Computed values

Rh<sub>4</sub>MgSr [F-43m, No. 216], copper-on-rhodium substitution, with 25% copper / MS2 / density of states within about 0.4 eV of the Fermi energy: 0.911 states/eV per atom
InSb<sub>4</sub>Te<sub>7</sub> [P-3m1, No. 164] / rev-vdW-DF2 / density of states within about 0.4 eV of the Fermi energy: 0.281 states/eV per atom
Cu<sub>3</sub>Pd<sub>4</sub>As [I4/mmm, No. 139], neutral palladium-on-arsenic antisite defect, supercell size: 32 atoms / optB88-vdW / density of states within about 0.4 eV of the Fermi energy: 0.399 states/eV per atom
CrLuO<sub>4</sub> [I4<sub>1</sub>/amd, No. 141], neutral lutetium vacancy defect, supercell size: 36 atoms / HSE06 hybrid DFT / density of states within about 0.4 eV of the Fermi energy: 0.083 states/eV per atom / spin polarisation in the vicinity of the Fermi level: 47.97 % / total magnetization of the cell: 3 μB / max. atomic spin moment m<sub>s</sub>: 1.511 μB
Ru<sub>2</sub>CeP<sub>2</sub> [I4/mmm, No. 139] / HSE06 hybrid DFT / density of states within about 0.4 eV of the Fermi energy: 0.382 states/eV per atom
Ru<sub>3</sub>Co<sub>3</sub>Ge<sub>2</sub>Si [P-62m, No. 189] / optPBE-vdW / density of states within about 0.4 eV of the Fermi energy: 1.168 states/eV per atom / spin polarisation in the vicinity of the Fermi level: -45.78 % / max. atomic spin moment m<sub>s</sub>: 1.430 μB
WTa<sub>2</sub>Hf<sub>2</sub>C<sub>5</sub> [R-3m, No. 166], neutral tungsten vacancy defect, supercell size: 40 atoms / DFT (PBEsol) / density of states within about 0.4 eV of the Fermi energy: 0.265 states/eV per atom
Ag<sub>2</sub>AuMg<sub>3</sub> [P-3m1, No. 164], neutral silver-on-gold antisite defect, supercell size: 36 atoms / r2SCAN meta-GGA (remark: doubtful) / density of states within about 0.4 eV of the Fermi energy: 0.254 states/eV per atom
Zn<sub>3</sub>MgBa<sub>2</sub>Si<sub>4</sub> [P-4m2, No. 115], lanthanum-on-barium substitution, substituted fraction x = 1/8 / r2SCAN meta-GGA / density of states within about 0.4 eV of the Fermi energy: 0.215 states/eV per atom
NiZrSi [P4/nmm, No. 129], aluminum-on-nickel substitution, substituted fraction x = 1/8 / r2SCAN+rVV10 / density of states within about 0.4 eV of the Fermi energy: 0.522 states/eV per atom
La<sub>5</sub>NS<sub>4</sub> [C2/m, No. 12], zirconium-on-lanthanum substitution (site 2 of 3), substituted fraction x = 1/15 / DFT (PBEsol) / density of states within about 0.4 eV of the Fermi energy: 0.464 states/eV per atom
L10 NiPt [P4/mmm], Ge substituting for Pt, 1 in 16 / mBEEF (remark: doubtful: the cells may be in different spin or electronic states, so their differences needn't come from the stated change) / density of states within about 0.4 eV of the Fermi energy: 0.676 states/eV per atom / spin polarisation in the vicinity of the Fermi level: -46.58 % / total magnetization of the cell: 20.36 μB / max. atomic spin moment m<sub>s</sub>: 1.098 μB
TaTi<sub>2</sub>Si<sub>6</sub> [C222, No. 21], neutral tantalum-on-titanium antisite defect, supercell size: 36 atoms / MS2 / density of states within about 0.4 eV of the Fermi energy: 0.278 states/eV per atom
YLa<sub>2</sub>Mg [C2/m, No. 12], neutral yttrium vacancy defect, supercell size: 32 atoms / r2SCAN meta-GGA / density of states within about 0.4 eV of the Fermi energy: 1.243 states/eV per atom
NiIrBaSi<sub>2</sub> [I-4m2, No. 119] / BEEF-vdW / density of states within about 0.4 eV of the Fermi energy: 0.543 states/eV per atom
AgAu<sub>2</sub>PdBa<sub>6</sub> [R3, No. 146], neutral gold vacancy defect (next to 6 Ba and 1 Pd), supercell size: 30 atoms / BEEF-vdW / density of states within about 0.4 eV of the Fermi energy: 0.780 states/eV per atom